Calculated properties

Formula, Space group, Case, Theory, Remark, Result
gas-phase protolysis Cu(iPr-amd) + HN(CH3)2 → Cu(N(CH3)2) + HiPr-amd, -, "HiPr-amd: N,N'-diisopropylacetamidine, iPr-amd: N,N'-diisopropylacetamidinate", ωB97X-D3(BJ), -, Cu-N distance (reacting bond in the first reactant) 2.02 Å; Cu-N Mayer bond order (reacting bond in the first reactant) 0.97; Hirshfeld charge on the Cu in the first reactant 0.36 e; H-N distance (reacting bond in the second reactant) 1.01 Å; H-N Mayer bond order (reacting bond in the second reactant) 0.98
zirconium boride, #191, Cr hopping between interstitial positions, r2SCAN meta-GGA, not checked against measurements, "migration barrier (in all three dimensions) 1.53 eV; energy of the true interstitial above the lowest form, where it takes a host atom's site 0.52 eV; migration barrier as a true interstitial, never resting on a host atom's site 1.02 eV"
alpha-cristobalite SiO2 (101) surface carrying 4.9 × 10¹⁴ single silanols/cm², -, "band of the Ge-O stretch of OH bonded to Ge (one mode per cell) at the reacting site before the step Ge-O-H* + Hf(NMe2)4 → Ge-O-Hf(NMe2)3* + HNMe2 (earlier: GeCl4 binds at O-H and loses Cl as HCl, then H2O replaces the grafted group's Cl with OH, releasing HCl (three times)), cell area 1.6 nm²", rev-vdW-DF2, -, mean length of the stretching bonds 1.773 Å
an extra Mg atom in amorphous Ru72B28, -, "relaxed from the largest voids, mean over sites", RPBE on r2SCAN geometries, not checked against measurements; a learned potential made the glass, solution energy (against bulk Mg) 0.73 eV